DFT results

Mg2HgZn2Te5 in R3m, at 0.5 GPa
functional: PET-OMAD-S (machine-learned potential)
remark: without LO-TO splitting
ω_max(Γ): 281 cm-1

HfTaVC2 in C2
functional: MS-B86bl
N(E) within ~0.4 eV of EF: 0.350 states/eV per atom
mixing energy relative to HfV2C2 and HfTa2C2 in the Immm structure: 34.10 meV per atom

W3Se2Te4 in P-6m2, under uniaxial strain of -0.8% in the [0001] direction
functional: rVV10
strain energy: 0.268 meV per atom
longitudinal stress in uniaxial tension (+) or compression (−): -0.423 GPa

YLuO3 in Pnma, +1.5% biaxial strain parallel to (001)
functional: HISS
calculated Eg: 6.9 eV

BaCoPtP2 in I-4m2
functional: LDA
magnetic moment per atom: 0.1 μB/atom

ordered Na0.5Li0.5Cl0.75Br0.25 in P4/mmm
functional: PBEsol
electron effective mass m*: 0.39 m₀

CoTiO3 in R-3
functional: SCAN+rVV10
magnetic moment per atom: 0.6 μB/atom

Zr3MoCu2 in P4/mmm
functional: PBEsol
ΔEf: -0.1 eV atom⁻¹